First-principles data

- EuHg (space group R3̄m): HSE06 hybrid DFT computed band gap 0.0 eV
- AsSe (space group P2₁/c), at a pressure of 6 GPa: HSE06+D3(BJ) computed band gap 1.1 eV; vs observed: AsSe (amorphous) at ambient pressure: optical gap 1.55 eV (298 K, glass; edge at 15% transmission, 0.178 cm thick (absorption about 8 cm-1), optical transmission)
- AgBC₄N₄ (space group P4̄3m), ε_biax = +1.6% in the (001) plane, all other strains zero: DFT-LDA computed band gap 4.3 eV
- Zr₂NbB₆ (space group R3̄m), cell parameters taken from NbW₂B₆: PBEsol+DMFT computed band gap 0.0 eV
- ordered Mg₀.₂₅Cd₀.₇₅Se (space group P2₁/m): HSE06 hybrid DFT computed band gap 0.7 eV
- Cu₂HgPbSe₂Te₂ (space group C2), uniaxially strained by -3% along [001], zero transverse strain: HSE06 hybrid DFT computed band gap 0.0 eV
- TiTa₂SnS₈ (space group P2/m), cell parameters taken from TiTa₂VS₈: r2SCAN+D3(BJ) computed band gap 0.0 eV
- Ga₄Te₂SeS (space group Pm), uniaxially strained by -1% along [010]: r2SCAN+D3(BJ) computed band gap 0.8 eV
- TaSiC₂ (space group Pmm2), cell parameters taken from GeSiC₂: vdW-DF computed band gap 0.0 eV
- Hg₂Pb₂SnSe₅ (space group I4/mmm), at a pressure of 4 GPa: HSE06 hybrid DFT computed band gap 0.0 eV
- FeO (space group P6₃/mmc), moments aligned ↑↑↓: MS-PBEl computed band gap 0.0 eV
- Cs₂PbTe₂ (space group Ibam), ε_biax = +2.4% in the (001) plane: GW (G0W0@r2SCAN) computed band gap 2.6 eV
- Ti2InAl (space group P4/mmm), +0.8% biaxial strain in the (100) plane: vdW-DF3-opt2 computed band gap 0.0 eV
- GdAu₂Li (space group Fm3̄m): TASK computed band gap 0.0 eV
- YGaN₂ (space group C2/m): HSE06@PBE computed band gap 2.7 eV
- KAu2PSe4 (space group I222): WC computed band gap 1.0 eV
- HfPd₂NiGe₂ (space group P4̄m2): HSE06 hybrid DFT computed band gap 0.0 eV
- CaSc₂FeO₆ (space group R3̄): HSEsol computed band gap 2.9 eV
- HfPd₄Sn₃ (space group R3̄m), cell parameters taken from HfPd₄Al₃: WC computed band gap 0.0 eV
- Mg₂Ge₂SbPAs₂ (space group P1): r2SCAN-L computed band gap 0.9 eV
- MnZrO₃ (space group R3c), ε_biax = +1.5% in the (0001) plane, all other strains zero: GGA-PBEsol computed band gap 1.9 eV
- CoNi₅Si₃ (space group I4̄m2), cell parameters taken from CoPt₅Si₃: HSE12s computed band gap 0.0 eV
- Ti6N6TeS2 (space group P-31m), on the lattice of Zr6N6TeS2: HSEsol computed band gap 0.0 eV
- CsPdC₂N₂Br (space group I4/mmm), at a pressure of 4 GPa: HSE06 hybrid DFT computed band gap 2.3 eV